Computed values

* (100) V6Mo surface (C2/m), 17.8 Å slab: hybrid DFT (HSE06) vacuum work function 4.03 eV
* Mg12RhIn3 (P4/mmm): hybrid DFT (HSE06) mean density of states in a window of roughly ±0.4 eV centred on E_F 0.372 states/eV per atom
* Cu2HgGeTeS3 (Cm): hybrid DFT (HSE06) median of the energy distribution of optical transitions 4.430 eV
* VWRu (P4/nmm), (100) surface, 4.5 Å film: optB88-vdW mean density of states in a window of roughly ±0.2 eV centred on E_F 0.876 states/eV per atom, spin polarization near E_F 17.85 %, largest local spin magnetic moment μ_spin 0.991 μ_B
* Nb6CuP2 (P-62m): PBEsol+DMFT calculated E_g 0.00 eV
* (010) ZrPt6Zn5 surface (Cmmm), 6.0 Å slab: HISS mean density of states in a window of roughly ±0.2 eV centred on E_F 0.444 states/eV per atom
* Mo2BC (Cmcm), (001) surface, 9.1 Å film: DFT (PBEsol) mean density of states in a window of roughly ±0.2 eV centred on E_F 0.518 states/eV per atom
* trirutile ZnTa2O6, Zr_Ta, 1 of 8 replaced: DFT (r2SCAN) (remark: doubtful) substitution energy 1.24 eV
* (110) TiNbSi4 surface (F222), 4.1 Å slab: DFT (r2SCAN) (remark: doubtful) mean density of states in a window of roughly ±0.2 eV centred on E_F 0.672 states/eV per atom
* (11-20) Ti4SnN2O surface (P-6m2), 4.6 Å slab: DFT (PBEsol) specific surface energy 2.06 J/m^2
* MgCdSSe (P3m1), In substituting for Mg (next to 4 Se), 1 in 8: DFT (r2SCAN) cell parameter a 4.214 Å, unit cell dimension c 13.67 Å, average of the 4 shortest interatomic distances from the doping site 2.699 Å, lattice volume change on a per-atom basis 1.783 %
* NbIr (P4/mmm): SOGGA mean density of states in a window of roughly ±0.4 eV centred on E_F 0.850 states/eV per atom
* ScTi3 (Pmmn), Sc_Ti^{0} (site 1 of 2), cell size N_atoms = 32: DFT (r2SCAN) average outward relaxation of the first-neighbor shell around the defect 0.047 Å, largest displacement of a host atom 0.070 Å
* (110) Y8Al surface (I4/mmm), 7.4 Å slab: DFT (r2SCAN) vacuum work function 3.03 eV
* Nb2C (P-3m1), Mn_Nb, 1 of 18 replaced: BLYP (remark: doubtful) total spin moment per cell 1.99 μ_B
* Hf2Zn (I4/mmm): hybrid DFT (HSE06) mean density of states in a window of roughly ±0.2 eV centred on E_F 0.538 states/eV per atom, average band velocity magnitude at E_F 4.933 10⁵ m/s